Task: estimate the LDA result for Pd5InSb [P4/mmm].
Answer: density of electronic states g(E) within roughly 0.2 eV on either side of the Fermi level 0.199 states/eV per atom

Task: estimate the SCAN result for TaCo2Al5 [I4/mmm] (at 6 GPa).
Answer: density of electronic states g(E) within roughly 0.2 eV on either side of the Fermi level 0.150 states/eV per atom

Task: estimate the vdW-DF3-opt1 result for HfNi2Al5 [I4/mmm] (-4.5% biaxial strain in the (001) plane).
Answer: density of electronic states g(E) within roughly 0.2 eV on either side of the Fermi level 0.262 states/eV per atom, energy relative to the unstrained structure 50.32 meV/atom and avg. in-plane stress (+ = tension) -13.34 GPa

Q: What does v2-sregTM give for Ti2Sn [P63/mmc] (+3.6% shear strain between [1-100] and [0001]) (remark: doubtful: the average over energy may be far from the value at the Fermi level itself, and can even change the other way)?
A: The density of electronic states g(E) within roughly 0.2 eV on either side of the Fermi level is 0.571 states/eV per atom.

Q: What does r2SCAN give for A15 Cr3Rh (-1% biaxial strain in the (001) plane)?
A: The density of electronic states g(E) within roughly 0.2 eV on either side of the Fermi level is 1.467 states/eV per atom, the energy relative to the unstrained structure is 4.124 meV/atom and the avg. in-plane stress (+ = tension) is -5.545 GPa.

Task: estimate the MS-B86bl result for HfSnMnN [Cmcm].
Answer: density of electronic states g(E) within roughly 0.2 eV on either side of the Fermi level 0.781 states/eV per atom

Task: estimate the N12 result for LaCuAl4Ge2 [R-3m].
Answer: density of electronic states g(E) within roughly 0.2 eV on either side of the Fermi level 0.217 states/eV per atom

Q: What does TASK give for WPd2Ag [P4/mmm] (at 16 GPa)?
A: The density of electronic states g(E) within roughly 0.2 eV on either side of the Fermi level is 0.782 states/eV per atom and the average band velocity magnitude at EF is 4.517 10⁵ m/s.